Computed values

formula	case	theory	remark	result
Cu3Au (111)/PtS2 (0001)	-	r2SCAN+rVV10	-	shortest interatomic distance across the interface 2.32 Å; interface dipole barrier -0.45 eV
amorphous Ca0.9Sc0.1O1.05 on Ge	-	r2SCAN with hybrid band edges	a learned potential made the glass; this method failed its lab check	conduction band offset (CBO, Ca0.9Sc0.1O1.05 relative to Ge) 2.109 eV; valence band offset (VBO, hole barrier) 2.244 eV
interfacial Al occupying the Ga site at the Au(001)/GaAs(001) contact	impurity sheet density 1.56×10¹⁴ cm⁻²	r2SCAN	an idealized interface; this method failed its lab check on Si and Ge	energy at the Ga site in bulk GaAs relative to the main interface site 0.14 eV; relative energy ΔE (substituting for Ga in GaAs atomic layer 7, main interface site = 0) 0.14 eV; ΔE vs. main interface site (Ga site, 3rd atomic layer of GaAs) 0.15 eV; energy on the Ga site in the first atomic layer of GaAs relative to the main interface site 0.00 eV
PbZr gate on a-HfSiO4	-	r2SCAN	a learned potential made the glass	work function of the metal surface exposed by separating the interface 3.963 eV; work per unit area to separate the interface without relaxation 0.504 J m-2
Pm-3m BaNbO3(110) on Pnma SrY2O4(001)	-	r2SCAN+rVV10	this method failed a lab check: work of separation	interfacial work of separation 1.63 J m-2
c-BN (110)/V2MoO8 (010)	-	r2SCAN+rVV10 with HSE06 band edges	-	hole barrier from BN into V2MoO8 0.99 eV; electron barrier from V2MoO8 into BN 4.84 eV
YTe on CdTe(001)	-	r2SCAN	-	interface energy -0.44 J m-2
In (101) bonded to GaN (10−10)	-	r2SCAN+rVV10	this method failed its lab check	interfacial work of separation 1.25 J m-2; metal–substrate work of adhesion Wa (not exceeding 2σ_metal) 1.03 J m-2; contact angle 0 degrees